Simulation summary

| Compound | Space group | Case | Functional | Remark | Result |
|---|---|---|---|---|---|
| anatase TiO2 with 1 B for Ti and 1 Ta for Ti in 16 formula units | - | lowest arrangement found, stress-free, space group P1, the ideal anatase cell's axes a ≤ b | PBEsol | the same calculation in r2SCAN+rVV10 missed its lab check; the cell is polar, so this may be a frozen ferroelectric's response | a-axis soft-mode frequency 250 cm⁻¹; soft-mode frequency (E ∥ b) 246 cm⁻¹; soft-mode frequency ω_s in the c direction 304 cm⁻¹; fraction of the a-axis ionic permittivity due to the soft mode 0.12; soft-mode share of the b-axis lattice permittivity 0.29; soft-mode dielectric strength normalised to the sum over all polar phonons (E ∥ c) 0.16 |
| the aqueous cleavage of the Si-O bond of Si(OH)2F-OH by HF with HCl | - | 3 further explicit waters, etchant at 1 mol/L, its parts already together, associative path | ωB97M-V/SMD//B3LYP-D4 | this method missed its lab check | electronic energy of the product complex relative to the isolated reactants -81.8 kJ mol⁻¹ |
| Ir | Fm-3m | decohesion between adjacent (110) planes, cut between atomic planes 1.36 Å apart | r2SCAN | - | broken-bond density 57.4 per nm²; longitudinal elastic constant normal to the plane 721 GPa |
| amorphous In-Ga-Zn oxide (In:Ga:Zn = 1:2:1) | - | O atom (bonded to 1 In and 2 Ga; 3.48 Å from the defect) at an O vacancy holding two H (charge 0; as two H on metals; the missing O was bonded to 2 Ga and 1 Zn; nearest metals Zn at 1.7 Å, Ga at 1.9 Å, Ga at 2.1 Å, Ga at 3.1 Å and Zn at 3.3 Å) | r2SCAN | not checked against measurements; a learned potential made the glass; with the core hole its sign may differ | initial-state chemical shift of the O 1s binding energy from its mean in the defect-free film -0.15 eV; initial-state contribution to the O 1s binding energy shift, referenced to the same atom with no defect present -0.07 eV |
| aminated monoclinic HfO2(001) with 3.8 × 10¹⁴ cm⁻² bridging NH2 and 3.8 × 10¹⁴ cm⁻² bridging OH | - | F atom (in F2N; bonded to N; F-N 1.44 Å) of reacted NF3 (split into F2N (on N) and F (on Hf)), coverage 0.95 per nm² | r2SCAN ΔSCF on r2SCAN+rVV10 geometries | not checked against measurements; the surface is metastable, as it has a lower form; other products may be lower; less sure, as electrons probably drifted into a level that the hole pulls down | F 1s XPS chemical shift referenced to the F atom bonded to N in the free NF3 molecule -3.60 eV; F 1s BE shift due to final-state effects, referenced to F bound to N in NF3 vapor -2.07 eV |
| amorphous GaZnO_x (Ga/Zn = 1/1) | - | O atom (bonded to 2 Ga and 2 Zn; 2.62 Å from the defect) at interstitial H (charge -1; as a hydroxyl; nearest metals Zn at 2.4 Å, Ga at 2.4 Å, Zn at 2.4 Å, Zn at 2.6 Å and Ga at 3.2 Å) | HSE06 on r2SCAN geometries | such values missed their lab check; a learned potential made the glass; metals trap two of the electrons; includes a lasting rearrangement of the glass | ¹⁷O QCC (C_Q) -3.42 MHz |
| Mg-doped m-Hf0.25Zr0.75O2 (P21/c), 3.12 cat% Mg, with 1.56% compensating O vacancies | - | stress-free, one quasi-random Zr24Hf7MgO63 cell | LDA | - | mean static dielectric constant at fixed strain 18.7; minimum principal value of the static relative permittivity tensor at fixed strain 15.4; intermediate principal value of the clamped static dielectric tensor 19.4; largest principal static ε_r at constant strain 21.2 |
| Br adsorbed on clean Mo(211), coverage 6.2 nm⁻² | - | 0.97 nm² cell | r2SCAN+rVV10 | r2SCAN+rVV10's magnetism here may be an artefact | q_Br from Bader charge analysis, averaged over added Br with 2 Mo in the first coordination shell -0.53 e; average Br–Mo distance for added Br with 2 bonded Mo neighbours 2.604 angstrom |
| HfZrO4 | P-1 | P on O's site, an ordered alloy, on the 2i site with 1 Hf + 2 Zr + 1 O neighbours at a mean 2.20 Å | DD-RSH-CAM | an unsure finite-size correction; this method missed its lab check | (5+/7+) transition level above the valence band 2.85 eV; (5+/7+) transition level below the conduction band 3.67 eV |
| amorphous InGaO_x (In/Ga = 1/2) | - | Ga atom (bonded to 4 O; 1.91 Å from the defect) at an O vacancy (charge +2; the missing O was bonded to 2 Ga; nearest metals Ga at 1.9 Å, Ga at 2.7 Å, Ga at 2.8 Å, In at 2.8 Å and Ga at 3.1 Å) | LAK on r2SCAN geometries | such values missed their lab check; a learned potential made the glass | gallium-71 quadrupolar coupling C_Q -14.6 MHz |
| P_Mo substitutional defect at the coincidence-site interface of tetragonal-phase MoSi2(110) and N-terminated WC-structured TaN(0001) | - | one solute atom per 0.71 nm², matched at 4:9 surface cells, rotated by 0.1°, TaN strained by 2.8% and 2.5% | PBEsol | the same calculation in r2SCAN missed its lab check; an idealized interface, with no sites tried inside the TaN; the fracture surfaces are metastable | Rice-Wang change in work of separation per solute atom, solute on the MoSi2 fracture surface (negative if embrittling) -2.69 eV |
| step NH3* + I* → NH2* + HI* on Ni2Al3(10-11) with Al termination | - | - | optB88-vdW//rev-vdW-DF2 | the same calculation in rev-vdW-DF2 missed its lab check; the path's real top is probably higher; only an estimate, as no saddle converged | E_act vs. separately adsorbed reactants 1.95 eV |
| α-cristobalite SiO2(101) with 4.9 Q³ silanols/nm² | - | Si atom (in Cl2HO3Si; bonded to O and 2 Cl, and to O of the surface) of the adsorbed product of the step O-SiHCl2* + O3 → O-SiCl2(OOOH)* (earlier: SiHCl3 binds at O-H and loses Cl as HCl), coverage 0.61 per nm² | PBEsol ΔSCF on r2SCAN+rVV10 geometries | its lab check passed, but had no case like this; the product may have lower forms | binding energy E_b of the silicon 2p3/2 level with respect to the vacuum level of the surface without adsorbates (calibrated to one measured line) 108.88 eV; Si 2p3/2 core-level shift with respect to the substrate line 0.48 eV |
| TiSi2 | Cmcm | Bi solute, rich limits set by the pure elements or spontaneous vacancies, ignoring other compounds | PBEsol on r2SCAN geometries | the same calculation in r2SCAN missed its lab check | Ti-rich equilibrium activation enthalpy of diffusion via V_Si, with its most stable site as the zero of energy 0.31 eV; Si-rich equilibrium activation enthalpy of diffusion via V_Si, with its most stable site as the zero of energy 1.32 eV |
| amorphous In-Ga-Zn oxide (In:Ga:Zn = 1:3:6) | - | O atom (bonded to 1 Ga and 2 Zn; 3.37 Å from the defect) at an O vacancy holding one H (charge +1; as H on metal; the missing O was bonded to 1 Ga and 3 Zn; nearest metals Ga at 1.7 Å, Zn at 2.0 Å, Zn at 2.1 Å, Zn at 2.6 Å and Zn at 3.4 Å) | LAK on r2SCAN geometries | such values missed their lab check; a learned potential made the glass; the sign means little, as η is near 1 | ¹⁷O QCC (C_Q) -4.87 MHz |
| cubic Sc2O3 | Ia-3 | interstitial Pt atom | r2SCAN | the guest may have taken a host atom's site | distance between Pt and its nearest neighbor O in the -2 charge state 2.29 angstrom |
| amorphous mixed oxide of indium, gallium and zinc in the atomic proportions 4:1:1 | - | O atom (bonded to 2 In and 2 Zn; 3.73 Å from the defect) at an O vacancy holding two H (charge +2; as one H on metal and a hydroxyl; the missing O was bonded to 4 In; nearest metals In at 2.1 Å, In at 2.3 Å, In at 2.5 Å, In at 2.6 Å and Ga at 3.3 Å) | HSE06 on r2SCAN geometries | such values missed their lab check; a learned potential made the glass | ¹⁷O QCC (C_Q) 3.03 MHz |
| (110) MgF2 | - | ligand transfer F* + SiCl3(CH3) → Cl* + SiFCl2(CH3), which hands Cl to a top Mg atom (originally bonded to 5 F), 1.58 nm² cell | RPBE//r2SCAN+rVV10 | not checked against measurements | energy of the deepest minimum found relative to the separated reactants -0.08 eV |
| perovskite BaZrO3 with Ba partly replaced by 1 La and 1 K in 8 formula units | - | lowest arrangement found, stress-free, space group P-4m2, pseudocubic axes a ≤ b ≤ c, single domain at 0 K and fixed strain | r2SCAN+rVV10 with PBEsol's Born charges and ε∞ | this method missed its lab check | isotropic average of the static dielectric tensor 49.0; zero-frequency relative permittivity along a 47.1; static dielectric constant along b 47.1; c-axis static κ 52.7 |
| m-ZrO2 | - | defect pair of Si at the Zr position and Y at the Zr position, charge -1, C1 symmetry, local vibrational mode: the highest of 3 | r2SCAN | its lab check passed, but had no case like this | change in harmonic wavenumber when the defect's silicon-28 atom is replaced by silicon-30 -11.8 cm⁻¹; change in harmonic vibrational frequency on ¹⁸O labelling of one ¹⁶O lying 1.64 Å from the Si of the defect -7.3 cm⁻¹ |
| InGaZnO4 (R3m) with Si on 4% of the Zn sites (4.9×10²⁰ cm⁻³) | - | crystal with Ga and Zn in separate layers, periodic array of neutral dopants, at the undoped r2SCAN lattice, site symmetry m, no spin-orbit coupling | LAK on r2SCAN geometries | the same calculation in HSE06 missed its lab check | rigid-band blue shift of the absorption edge of the undoped host at the same electron density 1.119 eV; electron optical mass (pristine host, rigid-band model, same carrier concentration) 0.417 m_e; unscreened free-carrier plasma energy from rigid filling of the undoped host's conduction bands to the same electron concentration 1.80 eV |
| Cl-capped Ge(111) (Cl:Ge = 1:1 in the top layer) carrying 1.6 adsorbed O per nm² | - | removal of one surface atom as GeO(g), 1.25 nm² cell | RPBE//r2SCAN+rVV10 | not checked against measurements; a rebuilt layer, which a real surface needn't reach; an upper bound | lowest-energy removal cost among the sites examined, any ligands taken off the surface 1.39 eV |
| zinc-blende Si0.5Ge0.5 | F-43m | interstitial W atom, an ordered alloy, charge +1, spin 1/2, about C3v symmetry, nucleus: Ge with 4 Si at 2.40 Å, 4.92 Å from the atom with the most spin | PBEsol on HSE06 geometries | sensitive to the k-mesh; the isotropic part lacks core polarization | isotropic component of the germanium-73 hyperfine tensor -13.0 MHz; anisotropic ⁷³Ge hyperfine coupling constant b (A∥ = a + 2b) -2.46 MHz |
| single H atom bound to the Si-terminated tetragonal WSi2(112) slab already carrying 12.1 F adatoms per nm² | - | 1.24 nm² cell | rev-vdW-DF2 | the surface itself rearranges; the layer has a lower arrangement that the search missed; the search may have missed a lower arrangement of the layer; may include a further rebuilding of the surface | q_ads (Bader) -0.60 e; adsorbate-induced work function change -0.05 eV; largest harmonic frequency of the adsorbed species 1776 cm⁻¹ |
| surface reaction CH3CH(CH3)OH(ad) → CH3CH(CH3)O(ad) + H(ad) on ethylbenzene-modified Ru(0001) (1.3 molecules nm⁻²) | - | 1.59 nm² cell, PhEt: ethylbenzene | rev-vdW-DF2 | this method missed its lab check on clean surfaces' barriers; the clean surface's cell may differ in width | coverage-induced shift of the transition-state energy from its clean-surface value, both relative to the gas phase 0.00 eV |
| beta-Si3N4 | P63/m | defect pair of Mg at the Si position and an interstitial O atom, charge -1, spin 1/2, about Cs symmetry, nucleus: N with 2 Si at 1.64 to 1.65 Å and 1 Mg at 1.91 Å, 3.89 Å from the atom with the most spin | HSE06 | - | ¹⁴N principal hyperfine coupling constant (smallest in magnitude) 1.34 MHz; ¹⁴N principal hyperfine coupling constant (middle by magnitude) 1.34 MHz; largest-magnitude principal value of the ¹⁴N hyperfine tensor 3.40 MHz; core polarisation term of the ¹⁴N isotropic HFCC -0.55 MHz |
| InGaZnO4 | P2/m | vacancy of In next to interstitial H, with its cations ordered, on the In site with 6 O neighbours at a mean 2.19 Å, net spin 1 μB at charge +1 and 0 μB at charge 0 | HSE06 | one charge is never the lowest (negative U); such energies were too low in their lab check | vertical absorption energy for exciting an electron from the defect at charge 0 to the conduction band 2.99 eV; vertical hole photoionization energy of the defect in charge state +1 2.99 eV |
| Cl adsorbed on clean Au(111), coverage 6.9 nm⁻² | - | removal of one surface atom as Au(g), 0.87 nm² cell | r2SCAN+rVV10 | not checked against measurements; a rebuilt layer, which a real surface needn't reach; an upper bound | lowest-energy removal cost among the sites examined, any ligands taken off the surface 3.98 eV |
| F-substituted hydroxylated MgO(111) (13.1 bridging OH/nm² before substitution, 6.6 OH/nm² replaced) | - | reaction OH(surface) + HF(g) → F(surface) + H2O(g), 0.92 nm² cell | rev-vdW-DF2//r2SCAN+rVV10 | not checked against measurements | average ΔE of reaction over the coverage range from zero to the present coverage -0.82 eV; mean differential reaction energy over the coverage step from 3.3 per nm² to this coverage -0.75 eV |
| interstitial C near the interface of nitrided SiO2 on the polar faces of 4H-SiC | - | 1.8 Å into the amorphous SiO2 from interface 1, the Si face, (0001), of 4H-SiC against nitrided SiO2, bonded to 1 C + 1 H at charge +2, bonded to 1 C + 2 Si at charge -2 | HISS | one site in one model; its rebonding leaves an atom further out short of a bond; the defect moves or rebonds away from this site; not converged with the cell's size; the same calculation in HSE06 missed its lab check | E_t − E_v (+2/0), 4H-SiC 0.83 eV |
| reaction intermediate of MoH(O)2Br + BH3 → MoH2(O)2 + BH2Br (ligand exchange, gas phase) | - | singlet, whose only reacting bonds are the old Mo-Br and the new Mo-H, off the path | ωB97M-V//ωB97X-D3(BJ) | not checked against measurements | relative enthalpy ΔH at 298 K (isolated reactants taken as zero) -163.2 kJ mol⁻¹ |
| monoclinic Ga2O3 | - | defect pair of Li at the Ga position and N at the O position, charge +1, spin 1, on the Ga site with 4 O at a mean 1.84 Å and the O site with 3 Ga at a mean 1.91 Å, about C1 symmetry | PBEsol on HSE06 geometries | such values missed their lab check; not corrected for spin contamination; values under 150 MHz may be the supercell's | spin-spin contribution to the zero-field splitting D 32884 MHz; magnitude of the spin-spin contribution to the fine-structure parameter E 140 MHz |